DFT results

cubic PtAg₃ (Pm3̄m, #221) by WC (remark: doubtful) → electronic density of states near the Fermi level (within about 0.2 eV) 0.306 states/eV per atom
tetragonal V₂N (P4₂/mnm, #136) by SCAN → electronic density of states near the Fermi level (within about 0.2 eV) 0.846 states/eV per atom
rhombohedral Au₂InSnSb₂ (R3m, #160), +1.5% [0001] uniaxial strain by LDA → electronic density of states near the Fermi level (within about 0.2 eV) 0.458 states/eV per atom
orthorhombic CuO (Cmce, #64) by LDA+U (remark: doubtful) → electronic density of states near the Fermi level (within about 0.2 eV) 0.661 states/eV per atom
monoclinic WTi₃Si₃Ge (Pm, #6), +2.4% equibiaxial strain in (001) by r²SCAN+rVV10 → electronic density of states near the Fermi level (within about 0.2 eV) 0.569 states/eV per atom
orthorhombic CoPt₂Ni (Pmmm, #47) by revTPSS → electronic density of states near the Fermi level (within about 0.2 eV) 1.117 states/eV per atom, avg. Fermi velocity vF 3.158 10⁵ m/s, near-EF spin polarization -59.24 %, largest atomic spin magnetic moment 2.001 μB
FeB-type TiB, +3.38% shear, axes [001] and [010] by PBE → electronic density of states near the Fermi level (within about 0.2 eV) 0.498 states/eV per atom
VGe₂As, 2D sheet, strained -0.5% along both in-plane axes by PBE → electronic density of states near the Fermi level (within about 0.2 eV) 0.430 states/eV per atom, E(ε) − E(0) 0.298 meV/atom, mean in-plane stress (σxx + σyy)/2 (negative in compression) -0.273 N/m
tetragonal FeSe (P4/nmm, #129), +1.5% [110] uniaxial strain by PBE (remark: doubtful) → electronic density of states near the Fermi level (within about 0.2 eV) 0.738 states/eV per atom, avg. Fermi velocity vF 2.478 10⁵ m/s
cubic Hf₃ZrN₄ (Pm3̄m, #221) by LDA → electronic density of states near the Fermi level (within about 0.2 eV) 0.302 states/eV per atom, isotropic shear modulus μ (Hill approximation) 179.7 GPa, Hill-averaged Young's modulus 449.8 GPa, stiffness matrix element C11 683.3 GPa, stiffness matrix element C12 111.7 GPa, stiffness matrix element C44 130.4 GPa
trigonal Pt₂NiSi₆ (P3̄m1, #164) by PBE → electronic density of states near the Fermi level (within about 0.2 eV) 0.308 states/eV per atom
cubic KBi₂ (Fd3̄m, #227) by LDA+SOC (remark: doubtful) → electronic density of states near the Fermi level (within about 0.2 eV) 0.503 states/eV per atom
trigonal TiMoN₂ (P3̄m1, #164) by PBE+SOC → electronic density of states near the Fermi level (within about 0.2 eV) 0.295 states/eV per atom, avg. Fermi velocity vF 3.507 10⁵ m/s
Ru2CoNiAl4 (Cmmm) by PBEsol → electronic density of states near the Fermi level (within about 0.2 eV) 0.470 states/eV per atom
orthorhombic Pd₄Ni₂Si₃ (Amm2, #38) by LDA → electronic density of states near the Fermi level (within about 0.2 eV) 0.227 states/eV per atom
Cu (I4/mmm) by LDA → electronic density of states near the Fermi level (within about 0.2 eV) 0.295 states/eV per atom, avg. Fermi velocity vF 11.04 10⁵ m/s